With HSE06, we obtain for half-Heusler NiTiGe (110) (7.9 Å film) an electron affinity of 3.87 eV.

With r²SCAN+rVV10, we obtain for WCaO4 (100) (space group #141) (11.0 Å film) an electron affinity of 3.12 eV.

With HSE06, we obtain for BeK4P2 (11-20) (space group #166) (5.5 Å film) an electron affinity of 1.15 eV.

Calculations on the (001) surface of VNbO4 (space group I41/a) (12.6 Å film) with r2SCAN yield an electron affinity of 4.68 eV.